DFT results

Task: estimate the SCAN+rVV10 result for tetragonal FeRh2Ga (P4/mmm, No. 123) (remark: doubtful: it includes the strain energy of another functional's geometry).
Answer: formation energy per atom -0.53 eV atom⁻¹

Task: estimate the DFT (r2SCAN) result for triclinic C16Co2F24S8 (P-1, No. 2) (remark: doubtful: it includes the strain energy of another functional's geometry).
Answer: formation energy per atom -1.13 eV atom⁻¹

Task: estimate the DFT-PBEsol result for monoclinic SnGe5S6 (P2/m, No. 10).
Answer: formation energy per atom -0.29 eV atom⁻¹

Task: estimate the DFT (r2SCAN) result for trigonal SnMg7S6Se2 (P3m1, No. 156).
Answer: formation energy per atom -1.40 eV atom⁻¹

Task: estimate the DFT (r2SCAN) result for tetragonal Cs2MgCdP2 (P-4m2, No. 115).
Answer: formation energy per atom -0.63 eV atom⁻¹

Q: What does DFT-PBEsol give for tetragonal Rb2HCl (P4/mmm, No. 123)?
A: The formation energy per atom is -1.06 eV atom⁻¹.

Q: What does DFT (r2SCAN) give for Sr5Pt2Sn (I4/mcm)?
A: The formation energy per atom is -0.79 eV atom⁻¹.

Task: estimate the DFT (r2SCAN) result for cubic MnRh (Pm-3m, No. 221).
Answer: formation energy per atom -0.44 eV atom⁻¹

Q: What does hybrid DFT (HSE06) give for cubic SiSe (F-43m, No. 216) (remark: doubtful: it includes the strain energy of another functional's geometry)?
A: The formation energy per atom is 0.55 eV atom⁻¹.

Q: What does WC give for orthorhombic FePtO3 (Cmmm, No. 65) (remark: doubtful: it includes the strain energy of another functional's geometry)?
A: The formation energy per atom is -0.85 eV atom⁻¹.

Task: estimate the DFT-PBEsol result for orthorhombic MnPb4 (Fmmm, No. 69) (remark: not the ground state).
Answer: formation energy per atom 0.29 eV atom⁻¹

Task: estimate the PBEsol+D3(BJ) result for C2H6N4O2 (P21/c) (remark: doubtful: it includes the strain energy of another functional's geometry).
Answer: formation energy per atom -0.46 eV atom⁻¹

Task: estimate the SevenNet-l3i5 (machine-learned potential) result for TaZr2S2Se4 (P3m1) (remark: doubtful: it includes the strain energy of another functional's geometry).
Answer: formation energy per atom -1.09 eV atom⁻¹

Q: What does r²SCAN+rVV10 give for monoclinic C6H14Cl4CoN2 (P2_1/c, No. 14)?
A: The formation energy per atom is -0.39 eV atom⁻¹.

Task: estimate the AM05 result for tetragonal MoWO6 (P4mm, No. 99) (remark: doubtful: it includes the strain energy of another functional's geometry).
Answer: formation energy per atom -2.00 eV atom⁻¹

Q: What does rMS-RPBEl give for hexagonal Ti6MgS2 (P-62m, No. 189) (remark: doubtful: it includes the strain energy of another functional's geometry)?
A: The formation energy per atom is -0.41 eV atom⁻¹.

Task: estimate the DFT (r2SCAN) result for a nanosheet of Ge2SSe3.
Answer: formation energy per atom -0.16 eV atom⁻¹

Q: What does DFT-PBEsol give for tetragonal LaY2Co2B2N3 (I4/mmm, No. 139)?
A: The formation energy per atom is -1.22 eV atom⁻¹.

Q: What does DFT (LDA) give for tetragonal MgVRh4Ga2 (P4/mmm, No. 123)?
A: The formation energy per atom is -0.63 eV atom⁻¹.

Q: What does MS-PBEl give for rhombohedral CdMg3O4 (R-3m, No. 166) (remark: doubtful: it includes the strain energy of another functional's geometry)?
A: The formation energy per atom is -2.21 eV atom⁻¹.

Q: What does hybrid DFT (HSE06) give for Zr3Ga2 (P4/mbm)?
A: The formation energy per atom is -0.61 eV atom⁻¹.

Q: What does DFT (r2SCAN) give for tetragonal LiBiOSe (P4/nmm, No. 129)?
A: The formation energy per atom is -1.21 eV atom⁻¹.

Q: What does r²SCAN+rVV10 give for monoclinic CuV2Se4 (C2/m, No. 12) (remark: doubtful: it includes the strain energy of another functional's geometry)?
A: The formation energy per atom is -0.68 eV atom⁻¹.

Q: What does SevenNet-l3i5 (machine-learned potential) give for Hf2Mn3Fe (R-3m)?
A: The formation energy per atom is -0.31 eV atom⁻¹.